DFT results

We ran DFT (r2SCAN) on Ga2SiO5 (I4_1/amd) and found that its computed E_gap is 4.4 eV. We ran Boltzmann equation in r²SCAN on CuZn3InS5 (P1) and found that its relative coherence contribution to the lattice thermal conductivity at 300 K (BTE, r2SCAN) is 2.00 %, its max-to-min anisotropy ratio of the phonon thermal conductivity at 300 K from r²SCAN BTE calculations is 1.16, its 300 K lattice thermal conductivity (LTC) in the lowest-κ direction from r2SCAN Boltzmann transport calculations is 11.16 W/m-K, its mean fractional phonon linewidth at T = 300 K from r²SCAN Boltzmann transport calculations is 1.90 % and its directionally averaged lattice thermal conductivity κL at 300 K from the r2SCAN phonon BTE is 11.93 W/m-K. We ran DFT (r2SCAN) on HfTi2 (P6/mmm) and found that its maximum local magnetic moment is 0.71 Bohr magnetons, its spontaneous magnetization is 0.00 T, its magnitude of the spin polarization at the Fermi level is 0.00 % and its lowest energy among non-FM spin configurations, referenced to FM is -16 meV per magnetic atom. When the Cu-In compound Cu10In7 (C2/m) is calculated with DFT (r2SCAN), the theoretical density is 8.73 g/cm³, the energy relative to competing phases is 0 meV atom⁻¹, the cohesive energy (E_coh) is 3.33 eV/atom and the DOS at EF is 0.22 per eV per atom.